Simulation summary

Task: estimate the PBEsol ΔSCF on r2SCAN+rVV10 geometries result for a surface O atom (bonded to Ga and In, and to Ta of the adsorbate; 0.4 Å below the adsorbate-free surface's top heavy atom) beside the adsorbed product of the step O-H* + O-Ta(NtBu)(NEt2)2* → (O)2Ta(NtBu)(NEt2)* + HNEt2 (earlier: Ta(NtBu)(NEt2)3 binds at O-H and loses NEt2 as HNEt2) on amorphous InGaZnO4 bearing 6.9 OH groups per square nanometer (coverage 0.86 per nm²) (remark: its lab check passed, but had no case like this; one small patch, and a learned potential made the glass; the surface is metastable, as it has a lower form; the product may have lower forms).
Answer: core-level O 1s binding energy (from the vacuum level of the adsorbate-free surface, calibrated to one measured line) 535.18 eV and core-level O 1s binding-energy shift (relative to the substrate's own line) 0.54 eV

Task: estimate the PBEsol ΔSCF on r2SCAN+rVV10 geometries result for a surface O atom (bonded to Si, and to W of the adsorbate; 0.4 Å below the adsorbate-free surface's top heavy atom) beside the adsorbed product of the step O-W(NtBu)2(NMe2)* + O3 → O-W(NtBu)2(NMeCH2-OOOH)* (earlier: W(NtBu)2(NMe2)2 binds at O-H and loses NMe2 as HNMe2) on α-cristobalite SiO2(101) with 4.9 Q³ silanols/nm² (coverage 0.61 per nm²) (remark: its lab check passed, but had no case like this; the product may have lower forms).
Answer: core-level O 1s binding energy (from the vacuum level of the adsorbate-free surface, calibrated to one measured line) 537.14 eV and core-level O 1s binding-energy shift (relative to the substrate's own line) -0.80 eV

Task: estimate the r2SCAN ΔSCF on r2SCAN+rVV10 geometries result for a surface O atom (bonded to H and 2 Zr, and to Hf of the adsorbate; 0.2 Å above the adsorbate-free surface's top heavy atom) beside the adsorbed product of the step O-Hf(C5H5)(NMe2)2* + H2O → O-Hf(C5H5)(NMe2)(OH)* + HNMe2 (earlier: HfCp(NMe2)3 binds at O-H and loses NMe2 as HNMe2) on hydroxylated monoclinic ZrO2(001), with 7.5 bridging OH per nm² (coverage 0.93 per nm²) (remark: its lab check passed, but had no case like this; the product may have lower forms).
Answer: core-level O 1s binding energy (from the vacuum level of the adsorbate-free surface, calibrated to one measured line) 537.26 eV, core-level O 1s binding-energy shift (relative to the substrate's own line) 2.23 eV, initial-state part of the O 1s shift (relative to the substrate's own line) 1.20 eV and final-state (screening) part of the O 1s shift (relative to the substrate's own line) 1.03 eV

Task: estimate the r2SCAN ΔSCF on r2SCAN+rVV10 geometries result for an O atom (bonded to C, and to W of the surface; one of 2 alike) of intact adsorbed tricarbonyl(1,3-cyclohexadiene)ruthenium on clean W(110) surface (coverage 0.88 per nm²) (remark: its lab check passed, but had no case like this; partly dissociated, with a bond stretched by over 18%).
Answer: core-level O 1s binding energy (from the Fermi level, calibrated to one measured line) 530.73 eV

Task: estimate the r2SCAN ΔSCF on r2SCAN+rVV10 geometries result for a surface O atom (bonded to 2 Ga, and to Ga of the adsorbate; 0.3 Å above the adsorbate-free surface's top heavy atom) beside reacted GaMe3 (split into C2H6Ga (on O) and CH3 (on Ga)) on bare β-Ga2O3(010) (coverage 0.73 per nm²) (remark: its lab check passed, but had no case like this; the surface is metastable, as it has a lower form; other products may be lower).
Answer: core-level O 1s binding energy (from the vacuum level of the adsorbate-free surface, calibrated to one measured line) 537.24 eV, core-level O 1s binding-energy shift (relative to the substrate's own line) 0.90 eV, initial-state part of the O 1s shift (relative to the substrate's own line) 0.98 eV and final-state (screening) part of the O 1s shift (relative to the substrate's own line) -0.08 eV

Task: estimate the PBEsol ΔSCF on r2SCAN+rVV10 geometries result for an O atom (in C4H10AlO; bonded to C and Al) of the adsorbed product of the step O-H* + AlMe2(OiPr) → O-AlMe(OiPr)* + CH4 on Ge(100)-2×1 surface saturated with H–Ge–Ge–OH dimers, all oriented the same way within a row (coverage 0.78 per nm²) (remark: its lab check passed, but had no case like this; the product may have lower forms).
Answer: core-level O 1s binding energy (from the vacuum level of the adsorbate-free surface, calibrated to one measured line) 535.17 eV

Task: estimate the r2SCAN ΔSCF on r2SCAN+rVV10 geometries result for a surface O atom (bonded to H and 2 Hf; 0.2 Å below the adsorbate-free surface's top heavy atom) beside reacted HCl (split into Cl (on Hf) and H (on O)) on fluorinated (001)-oriented m-HfO2 slab with 7.6 bridge-bonded F atoms per nm² (coverage 0.95 per nm²) (remark: its lab check passed, but had no case like this; one of several forms of this termination; the surface is metastable, as it has a lower form; other products may be lower).
Answer: core-level O 1s binding energy (from the vacuum level of the adsorbate-free surface, calibrated to one measured line) 537.93 eV, core-level O 1s binding-energy shift (relative to the substrate's own line) 1.49 eV, initial-state part of the O 1s shift (relative to the substrate's own line) 0.41 eV and final-state (screening) part of the O 1s shift (relative to the substrate's own line) 1.08 eV

Q: What does LAK ΔSCF on r2SCAN geometries give for an O atom (bonded to 1 Ti at 1.92 Å, 1 Mo at 2.01 Å and 1 Hf at 2.05 Å; bonded to the added Ti; 1.9 Å into the monoclinic HfO2(010) from the electrode's outer plane) at Ti on Hf's site (3.2 Å into the monoclinic HfO2(010) from the electrode's outer plane) in a stack of monoclinic HfO2(010) between Mo(110) electrodes with 5.6 more O per nm² (remark: atoms' shifts narrowly missed their lab check; one small model of the interface; the oxide's binding energies are probably too high)?
A: The core-level O 1s binding energy (from the Fermi level, calibrated to one measured line) is 529.94 eV.